First-principles data

Compound & Symmetry & System & Method & Result \\
\hline
Mg$_5$SrP$_4$ & P$\bar{3}$m1, No. 164 & - & DFT-r2SCAN & lowest optical phonon at the zone centre (negative if imaginary) 87.14 cm⁻¹; mean lattice thermal conductivity at 300 K 2.449 W/(m K); lattice thermal conductivity across the c axis at 300 K 2.522 W/(m K); lattice thermal conductivity along the c axis at 300 K 2.303 W/(m K); mean lattice thermal conductivity at 300 K with a single isotope of each element 2.471 W/(m K) \\
ZrTaSi & I4/mmm & +4.5% shear strain between [001] and [100] & PET-MAD-S 1.6 (machine-learned potential) & lowest optical phonon at the zone centre (negative if imaginary) 133.3 cm⁻¹ \\
Al$_3$NP$_2$ & Imm2, No. 44 & at 15 GPa & DFT-r2SCAN & lowest optical phonon at the zone centre (negative if imaginary) 136.3 cm⁻¹ \\
Y2In2GaN5 & R-3m & -1.5% biaxial strain in the (10-10) plane & CHGNet 0.3.0 (machine-learned potential) & lowest optical phonon at the zone centre (negative if imaginary) -161.5 cm⁻¹ \\
Ni$_2$LaMgSb$_2$ & P$\bar{3}$m1, No. 164 & constrained to the MgLaNi$_2$As$_2$ lattice & SevenNet-0 (machine-learned potential) & lowest optical phonon at the zone centre (negative if imaginary) 87.51 cm⁻¹ \\
InCl$_2$I & C2/m, No. 12 & - & DFT (LDA) & lowest optical phonon at the zone centre (negative if imaginary) -38.84 cm⁻¹ \\
Ti5Mo & P-1 & - & SevenNet-l3i5 (machine-learned potential) & lowest optical phonon at the zone centre (negative if imaginary) 66.61 cm⁻¹ \\
TaAl2 & Cmmm & - & PET-OMat-S (machine-learned potential) & lowest optical phonon at the zone centre (negative if imaginary) 123.9 cm⁻¹ \\
CuGaSnSe4 & I-4 & on the lattice of CuAlSnSe4 & DFT-PBEsol & lowest optical phonon at the zone centre (negative if imaginary) 66.19 cm⁻¹ \\
BiSBr & P21/m & +0.8% biaxial strain in the (100) plane & r²SCAN+D3(BJ) & lowest optical phonon at the zone centre (negative if imaginary) 38.48 cm⁻¹ \\
In3B2P4Sb & R3m & - & DFT-r2SCAN & lowest optical phonon at the zone centre (negative if imaginary) 14.38 cm⁻¹ \\
BaIrGe & P4/nmm & -3% biaxial strain in the (001) plane & DFT-PBEsol & lowest optical phonon at the zone centre (negative if imaginary) 64.35 cm⁻¹ \\
CsK2OCl & P4/mbm & - & SevenNet-l3i5 (machine-learned potential) & lowest optical phonon at the zone centre (negative if imaginary) 24.06 cm⁻¹ \\
inverse perovskite InLa$_3$O & - & under uniaxial strain of +2.25% in the [110] direction, other dimensions fixed & SevenNet-l3i5 (machine-learned potential) & lowest optical phonon at the zone centre (negative if imaginary) 24.95 cm⁻¹ \\
Pb$_2$BaTe$_3$ & P$\bar{3}$m1, No. 164 & - & rVV10+SOC & lowest optical phonon at the zone centre (negative if imaginary) 25.45 cm⁻¹ \\
CdIn2HfO6 & R3 & on the lattice of CdIn2GeO6 & DFT-PBEsol & lowest optical phonon at the zone centre (negative if imaginary) 110.8 cm⁻¹; mean electronic relative permittivity 4.762; long-wavelength refractive index (mean over directions) 2.182; birefringence (extraordinary less ordinary index) -0.084 \\